Relaxed structures from a DFT study of Al(CH3)Cp adsorbed on Al-terminated Ni2Al3(10-11)

They can include metastable forms and reference structures, such as a clean host or a free molecule. Learned potentials proposed many of the starting structures, and made any amorphous part.

A slab (Al61C6H8Ni30), relaxed in rev-vdW-DF2 with the first 50 atoms held:
105
Lattice="11.7163 0 0 -5.5533 10.3166 0 0 0 25" pbc="T T F"
Al 5.361 1.13 6
Al 1.908 3.193 6
Al -1.546 5.256 6
Al 6.716 7.32 6
Al 3.262 9.383 6
Al 2.685 0.572 6.107
Al 8.154 1.882 6.054
Al -0.769 2.635 6.107
Al 4.7 3.946 6.054
Al 7.493 4.698 6.107
Al 1.246 6.009 6.054
Al 4.039 6.762 6.107
Al -2.208 8.072 6.054
Al 0.585 8.825 6.107
Al 6.055 10.136 6.054
Ni 9.837 0.777 7.418
Ni 6.383 2.841 7.418
Ni 2.929 4.904 7.418
Ni -0.524 6.967 7.418
Ni -3.978 9.031 7.418
Ni 7.162 0.221 7.528
Ni 3.708 2.284 7.528
Ni 0.254 4.348 7.528
Ni -3.2 6.411 7.528
Ni 5.063 8.474 7.528
Al 2.598 0.427 8.839
Al -0.856 2.49 8.839
Al 7.407 4.553 8.839
Al 3.953 6.617 8.839
Al 0.499 8.68 8.839
Al 5.391 1.179 8.892
Al 8.184 1.932 8.946
Al 1.937 3.243 8.892
Al 4.73 3.995 8.946
Al -1.517 5.306 8.892
Al 1.276 6.059 8.946
Al 6.746 7.369 8.892
Al -2.178 8.122 8.946
Al 3.292 9.433 8.892
Al 6.085 10.185 8.946
Ni 7.074 0.074 10.257
Ni 3.62 2.138 10.257
Ni 0.166 4.201 10.257
Ni -3.287 6.264 10.257
Ni 4.975 8.328 10.257
Ni 0.945 1.582 10.366
Ni 9.207 3.645 10.366
Ni 5.753 5.708 10.366
Ni 2.299 7.771 10.366
Ni -1.155 9.835 10.366
Al -2.242 7.988 11.631
Al 6.008 10.056 11.635
Al 2.61 0.433 11.695
Al 8.081 1.785 11.688
Al -0.832 2.522 11.702
Al 4.66 3.861 11.655
Al 7.399 4.562 11.702
Al -1.504 5.355 11.739
Al 1.181 5.905 11.698
Al 3.955 6.623 11.695
Al 3.34 9.477 11.74
Al 5.397 1.218 11.826
Al 1.981 3.286 11.754
Al 6.775 7.405 11.776
Al 0.531 8.745 11.772
Ni 9.881 0.908 13.232
Ni 0.856 1.399 13.164
Ni 9.114 3.486 13.153
Ni 5.628 5.547 13.215
Ni -0.47 7.01 13.209
Ni 2.177 7.61 13.15
Ni -1.264 9.636 13.215
Ni 6.461 2.915 13.306
Ni 2.981 5.011 13.282
Ni -3.943 9.127 13.269
Al 2.744 0.67 14.429
Al 1.873 3.224 14.432
Al 4.54 3.659 14.417
Al 7.568 4.827 14.423
Al -1.458 5.201 14.415
Al -2.395 7.73 14.36
Al 3.093 9.487 14.376
Al 5.824 9.866 14.393
Al -0.702 2.671 14.459
Al 4.041 6.915 14.453
Al 6.668 7.337 14.483
Al 5.398 1.068 14.579
Al 8.16 1.865 14.663
Al 1.2 5.897 14.686
Al 0.451 8.645 14.695
Al 7.096 0.226 16.368
C 1.279 6.641 16.605
H 9.22 2.555 16.657
C 0.628 8.053 16.687
C 8.246 2.051 16.835
H 3.445 6.108 17.097
C 2.677 6.89 17.054
H -0.395 8.031 17.095
H 7.543 2.818 17.195
H 0.779 5.885 17.243
C 2.853 8.143 17.553
C 1.591 8.934 17.55
H 8.501 1.389 17.689
H 3.797 8.511 17.965
H 1.241 9.133 18.582

A slab (Al61C6H8Ni30), relaxed in rev-vdW-DF2 with the first 50 atoms held:
105
Lattice="11.7163 0 0 -5.5533 10.3166 0 0 0 25" pbc="T T F"
Al 5.361 1.13 6
Al 1.908 3.193 6
Al -1.546 5.256 6
Al 6.716 7.32 6
Al 3.262 9.383 6
Al 2.685 0.572 6.107
Al 8.154 1.882 6.054
Al -0.769 2.635 6.107
Al 4.7 3.946 6.054
Al 7.493 4.698 6.107
Al 1.246 6.009 6.054
Al 4.039 6.762 6.107
Al -2.208 8.072 6.054
Al 0.585 8.825 6.107
Al 6.055 10.136 6.054
Ni 9.837 0.777 7.418
Ni 6.383 2.841 7.418
Ni 2.929 4.904 7.418
Ni -0.524 6.967 7.418
Ni -3.978 9.031 7.418
Ni 7.162 0.221 7.528
Ni 3.708 2.284 7.528
Ni 0.254 4.348 7.528
Ni -3.2 6.411 7.528
Ni 5.063 8.474 7.528
Al 2.598 0.427 8.839
Al -0.856 2.49 8.839
Al 7.407 4.553 8.839
Al 3.953 6.617 8.839
Al 0.499 8.68 8.839
Al 5.391 1.179 8.892
Al 8.184 1.932 8.946
Al 1.937 3.243 8.892
Al 4.73 3.995 8.946
Al -1.517 5.306 8.892
Al 1.276 6.059 8.946
Al 6.746 7.369 8.892
Al -2.178 8.122 8.946
Al 3.292 9.433 8.892
Al 6.085 10.185 8.946
Ni 7.074 0.074 10.257
Ni 3.62 2.138 10.257
Ni 0.166 4.201 10.257
Ni -3.287 6.264 10.257
Ni 4.975 8.328 10.257
Ni 0.945 1.582 10.366
Ni 9.207 3.645 10.366
Ni 5.753 5.708 10.366
Ni 2.299 7.771 10.366
Ni -1.155 9.835 10.366
Al 4.662 3.873 11.643
Al 1.197 5.918 11.635
Al -2.252 8.008 11.635
Al 2.612 0.453 11.704
Al 8.11 1.795 11.684
Al 1.973 3.278 11.733
Al 7.416 4.572 11.728
Al 6.804 7.412 11.748
Al 0.515 8.708 11.704
Al 3.315 9.504 11.7
Al 5.991 10.034 11.71
Al 5.415 1.23 11.782
Al -0.838 2.536 11.753
Al -1.502 5.359 11.76
Al 4.008 6.699 11.79
Ni 9.912 0.838 13.219
Ni 0.836 1.424 13.179
Ni 9.094 3.469 13.221
Ni 2.968 4.96 13.197
Ni 5.615 5.545 13.24
Ni -0.491 7.079 13.248
Ni 2.188 7.562 13.157
Ni -1.244 9.653 13.193
Ni 6.485 2.911 13.329
Ni -3.942 9.168 13.263
Al 3.408 9.272 14.328
Al 2.761 0.671 14.437
Al 1.867 3.199 14.402
Al 4.529 3.636 14.404
Al -1.543 5.25 14.443
Al 1.062 5.74 14.42
Al 6.485 7.484 14.392
Al -2.461 7.763 14.371
Al 0.688 8.888 14.442
Al 5.43 1.079 14.481
Al 7.541 4.875 14.452
Al 8.116 1.585 14.569
Al -0.791 2.637 14.625
Al 3.852 6.575 14.717
Al 6.04 10.153 14.783
C -1.055 2.013 16.563
Al 4.746 8.103 16.581
C 11.151 0.535 16.687
C 9.197 1.936 16.825
H 8.559 2.819 16.943
C 8.789 0.662 17.132
H -0.559 2.724 17.249
C 4.372 10.04 17.216
H 0.306 0.445 17.353
H 7.769 0.399 17.42
H 6.437 6.391 17.632
C 6.015 7.364 17.926
H 6.852 8.059 18.107
H 4.455 9.756 18.292
H 5.483 7.225 18.883

A slab (Al61C6H8Ni30), relaxed in rev-vdW-DF2 with the first 50 atoms held:
105
Lattice="11.7163 0 0 -5.5533 10.3166 0 0 0 25" pbc="T T F"
Al 5.361 1.13 6
Al 1.908 3.193 6
Al -1.546 5.256 6
Al 6.716 7.32 6
Al 3.262 9.383 6
Al 2.685 0.572 6.107
Al 8.154 1.882 6.054
Al -0.769 2.635 6.107
Al 4.7 3.946 6.054
Al 7.493 4.698 6.107
Al 1.246 6.009 6.054
Al 4.039 6.762 6.107
Al -2.208 8.072 6.054
Al 0.585 8.825 6.107
Al 6.055 10.136 6.054
Ni 9.837 0.777 7.418
Ni 6.383 2.841 7.418
Ni 2.929 4.904 7.418
Ni -0.524 6.967 7.418
Ni -3.978 9.031 7.418
Ni 7.162 0.221 7.528
Ni 3.708 2.284 7.528
Ni 0.254 4.348 7.528
Ni -3.2 6.411 7.528
Ni 5.063 8.474 7.528
Al 2.598 0.427 8.839
Al -0.856 2.49 8.839
Al 7.407 4.553 8.839
Al 3.953 6.617 8.839
Al 0.499 8.68 8.839
Al 5.391 1.179 8.892
Al 8.184 1.932 8.946
Al 1.937 3.243 8.892
Al 4.73 3.995 8.946
Al -1.517 5.306 8.892
Al 1.276 6.059 8.946
Al 6.746 7.369 8.892
Al -2.178 8.122 8.946
Al 3.292 9.433 8.892
Al 6.085 10.185 8.946
Ni 7.074 0.074 10.257
Ni 3.62 2.138 10.257
Ni 0.166 4.201 10.257
Ni -3.287 6.264 10.257
Ni 4.975 8.328 10.257
Ni 0.945 1.582 10.366
Ni 9.207 3.645 10.366
Ni 5.753 5.708 10.366
Ni 2.299 7.771 10.366
Ni -1.155 9.835 10.366
Al 4.66 3.87 11.645
Al 1.203 5.925 11.64
Al 2.601 0.446 11.686
Al 5.419 1.236 11.727
Al 8.108 1.766 11.705
Al -0.851 2.489 11.71
Al -1.478 5.334 11.741
Al 3.966 6.639 11.719
Al 6.773 7.456 11.687
Al -2.255 7.968 11.653
Al 0.54 8.733 11.744
Al 5.988 10.057 11.687
Al 1.966 3.288 11.777
Al 7.436 4.618 11.756
Al 3.325 9.467 11.789
Ni -1.238 9.68 13.082
Ni 0.86 1.419 13.198
Ni 6.443 2.905 13.194
Ni 9.104 3.465 13.167
Ni 5.638 5.541 13.238
Ni -0.498 7.036 13.229
Ni 2.182 7.598 13.194
Ni -3.916 9.118 13.226
Ni 9.901 0.816 13.322
Ni 2.99 4.995 13.303
Al 7.035 7.13 14.288
Al 2.781 0.637 14.439
Al 5.44 1.062 14.399
Al 4.57 3.63 14.421
Al -1.724 5.334 14.413
Al 1.039 5.724 14.416
Al -0.74 2.731 14.463
Al 1.908 3.176 14.486
Al 4.088 6.865 14.465
Al -2.241 8.025 14.518
Al 3.194 9.391 14.545
Al 8.114 1.802 14.643
Al 7.44 4.563 14.602
Al 0.505 8.744 14.579
Al 6.027 9.983 14.572
C 4.396 8.125 16.162
C 5.691 8.968 16.336
Al 7.115 0.067 16.391
H 6.589 8.353 16.535
H 4.469 7.217 16.808
C 3.291 9.019 16.816
H 2.525 8.393 17.302
C 5.372 9.917 17.424
C 4.048 9.94 17.701
H -0.042 0.241 17.895
H 5.314 0.655 18.119
C 6.382 0.4 18.199
H 9.13 0.279 18.433
H 6.892 1.234 18.704
H 0.915 9.822 18.837
